Calculated properties

[CCSD(T)//ωB97X-D3(BJ)] the gas-phase addition WO2Cl2 + HCHO → W(HCOO)(OH)Cl2 (remark: not checked against measurements; strong spin-orbit coupling is left out; its basis overbinds saddles with such heavy atoms, so the barrier is probably too low): ΔHTS (298 K, singlet, step 2 of 2, vs. separated reactants) = 206.6 kJ mol⁻¹
[hybrid DFT (HSE06)] C15 ZrMo2 (No. 227) (remark: not checked against measurements): spin-summed Fermi surface area = 23.7 Å⁻², average Fermi velocity = 7.39 ×10⁵ m/s, density of states at the Fermi level = 0.407 states/(eV atom)
[ωB97M-V//ωB97X-D3(BJ)] gas-phase dissociative electron attachment e⁻ + SiH3(NsBu2) → SiH3 + NsBu2⁻ (remark: not checked against measurements): thermodynamic threshold energy at 0 K = 2.93 eV
[ωB97M-V/SMD//B3LYP-D4] reaction Si(CH3)3(OSi(OH)3) + H2O → Si(OH)(CH3)3 + Si(OH)4 in aqueous solution, un-ionized molecules at 1 M in pure water, without explicit solvation (remark: checked against only a few measurements): Gibbs free energy of reaction at 25 °C = 5.7 kJ mol⁻¹, Eel(products) − Eel(reactants) = 23.9 kJ mol⁻¹
[hybrid DFT (HSE06)] •Si≡Si_2O defect in the near-interface region of HfO2/SiO2 on (001)-oriented Si (structural model 2), 0.5 Å into the Si from interface 4, the lower (001) face of Si against SiO2, total charge 0, reaction: Si• + H2 → Si-H + H (remark: one path at one site in one model; the released atom ends up bonded, not free; this method missed its lab check): initial-state energy, EIS, with the lone neutral dangling bond and H2 in the gas phase as the energy zero = 0.01 eV, apparent reaction barrier measured from the isolated neutral dangling bond and gaseous H2 = 0.95 eV, energy of the reaction-path end point relative to the neutral dangling bond and H2 at infinite separation = -0.24 eV, reaction energy at infinite separation of reactants and products = 0.89 eV
[r²SCAN + transition-state theory] interstitial H in a non-crystalline In-Ga-Zn mixed oxide (In:Ga:Zn = 2:3:1 by moles of metal) (remark: a learned potential made the glass; the activation energy is too high, to judge by measurements): sample-to-sample σ of the diffusion activation energy Ea(D), charge +1, temperature range 100–400 °C = 0.20 eV
[RPBE] single Cu adatom on uncoated TiC(100) (remark: the same calculation in r2SCAN+rVV10 missed its lab check on barriers): minimum activation energy for surface diffusion by hopping = 0.238 eV
[r²SCAN+rVV10] individual Mo atom on the (0001) surface of Zn (remark: this method missed its lab check on metal adatoms; functionals disagree on its spin): adatom adsorption energy E_ads (gas-phase atom as zero, negative if bound) = -1.998 eV
[r²SCAN+rVV10] θ-TaN(0001), with a full layer of NH in the places of the next N, HfCl4 adsorbed, 0.89 nm² cell (remark: its electronic state is in doubt): closest approach of the molecule's Hf to any surface N atom = 2.28 Å, closest approach of the molecule's Cl to any surface H atom = 2.30 Å, maximum fractional increase in the molecule's Hf-Cl bond length upon adsorption = 7 %, net Bader charge on the adsorbed molecule = -0.19 e
[PBE0-D3(BJ)//ωB97X-D3(BJ)] gaseous IrO(OH)2, name: dihydroxooxoiridium (remark: not checked against measurements; a ground state's spin is unsure): AEA = 1.61 eV, anion vertical detachment energy = 2.79 eV
[ωB97X-D3(BJ)] Ga(CH3)3 + CH3OH → Ga(CH3O)(CH3)2 + CH4 (gas-phase protonolysis): ΔS‡(298 K, 1 bar) relative to separated reactants on the singlet surface = -161.0 J/(mol K), change in zero-point energy on going from the free reactants to the singlet transition state = -3.7 kJ mol⁻¹
[ωB97M-V//ωB97X-D3(BJ)] gas-phase dissociation GaH2(NEtMe)⁺ → GaH2⁺ + NEtMe (remark: not checked against measurements): E_diss at 0 K = 2.55 eV
[r²SCAN+rVV10] bare amorphous InGaZnO4 substrate, Cl atom (in Cl3Si; bonded to Si; one of 2 alike) of reacted SiCl4 (split into Cl3Si (on O and Zn) and Cl (on Ga)), 0.86 nm⁻² coverage (remark: one small patch, and a learned potential made the glass; other products may be lower): Cl-Si bond distance = 2.01 Å, height h above the top non-H atom of the adsorbate-free slab = 0.7 Å
[PBE0-D3(BJ) on r²SCAN+rVV10 geometries] amorphous SiCN:H with a hydrogen content of 21 at.% (simulation cell Si46N32C26H28), one Kr atom, one cell's bottleneck, ring composition 11 Si, 5 C, 6 N, center 1.73 Å from the nearest unperturbed host atom, shortest guest–host distance 2.34 Å (Kr–H) (remark: not checked against measurements; the glass is a bond-switching model; counted from a lower form of the glass): activation energy for diffusion, from the most stable site to the top of the easiest path through the glass = 1.32 eV
[LAK on r²SCAN geometries] amorphous phase of In-Ga-Zn-O with 1:2:1 cation stoichiometry, O atom (bonded to 1 In and 2 Ga at 1.82 to 2.16 Å), sample 1, generated by quenching, no defect introduced (remark: such values missed their lab check; a learned potential made the glass): ¹⁷O C_Q = 5.45 MHz
[PBEsol ΔSCF on r²SCAN+rVV10 geometries] bare α-Al2O3(0001), surface O atom (bonded to H and 3 Al; donating an H bond to O; 0.1 Å below the adsorbate-free surface's top heavy atom) beside reacted hexafluoroacetylacetone (enol) (split into C5HF6O2 (on Al) and H (on O)), coverage 0.73 per nm² (remark: its lab check passed, but had no case like this; other products may be lower): O 1s XPS binding energy referred to the vacuum level of the surface before adsorption and calibrated to a single measured peak = 538.13 eV, binding energy offset of the oxygen 1s photoemission peak from the substrate's own peak = 2.67 eV
[PBE0-D3(BJ)//ωB97X-D3(BJ)] gas-phase dissociation RhMe → Rh + CH3 (remark: not checked against measurements; a ground state's spin is unsure; an atom's spin-orbit lowering may be too small): bond strength (BDE, 0 K) = 2.33 eV
[DFT (r2SCAN)] Al-doped Σ13 (320)[001] symmetric tilt grain boundary in fcc Cu, substitutional at a Cu site 1.7 Å from the GB plane, one solute per 0.69 nm² (remark: this method missed its lab check): impurity segregation energy with respect to the substitutional position in bulk Cu (negative = attractive) = -0.03 eV
[DFT (r2SCAN)] amorphous Ga-Zn-O with Ga:Zn = 2:1, Ga atom (bonded to 4 O; 3.55 Å from the defect) at an O vacancy holding one H (charge -1; as H on metal; the missing O was bonded to 3 Ga; nearest metals Ga at 1.9 Å, Ga at 1.9 Å, Ga at 2.3 Å, Zn at 3.2 Å and Ga at 3.3 Å) (remark: such values missed their lab check; a learned potential made the glass; metals trap two of the electrons, and in HSE06 such forms are almost never as stable as charge +1): ⁷¹Ga C_Q = 21.9 MHz, electric-field-gradient (EFG) asymmetry η = 0.28
[DFT (r2SCAN)] amorphous In-Ga-O with In:Ga = 1:1, O atom (bonded to 1 In and 2 Ga; 3.33 Å from the defect) at interstitial H (charge -1; as a hydroxyl; nearest metals Ga at 2.5 Å, In at 2.6 Å, Ga at 2.8 Å, In at 3.2 Å and In at 3.3 Å) (remark: such values missed their lab check; a learned potential made the glass; metals trap two of the electrons, and in HSE06 such forms are almost never as stable as charge +1): ¹⁷O C_Q = 4.44 MHz, electric-field-gradient (EFG) asymmetry η = 0.72
[transition-state theory on optB88-vdW//r²SCAN+rVV10] bare Mo(110) surface, H2 adsorbed on a full inhibitor layer of methoxytrimethylsilane (bound by SiMe3(OMe) → SiC4H11O* + ½ H2; 2.6 per nm²), 1.54 nm² surface unit cell, gas-phase pressure of 10 Pa (remark: r2SCAN+rVV10 missed its lab check on layers' densities and losses; the adsorbed molecule has a nearly broken bond): log₁₀ of the equilibrium fractional surface coverage of the undissociated molecule at 250 °C, reactions excluded = -6.4
[hybrid DFT (HSE06)] 4H-SiC (No. 186), interstitial Ca, in the most stable geometry along its diffusion pathway (remark: a rival form or path lies close; not checked against measurements): relaxation volume at charge +2, Fermi level at the top of the valence band = 19.1 Å³, relaxation volume (charge state +2, electron reservoir at the CBM) = 19.8 Å³
[rev-vdW-DF2] an adatom of W on free-standing monolayer WSe2 (2H) under 2% biaxial tension: stable charge state at midgap Fermi level = 0.00 e
[rev-vdW-DF2//r²SCAN+rVV10] bare Pt(111) surface, reaction HfCpCl3 → HfCl3* + C5H5* (HfCpCl3 = trichloro(cyclopentadienyl)hafnium), surface cell area 1.07 nm² (remark: r2SCAN+rVV10 missed its lab check on barriers; a lower path may exist; its electronic state is in doubt; the saddle covers only part of the step): activation barrier from the adsorbed state = 0.67 eV, energy of the transition state with respect to the separated reactants = -0.81 eV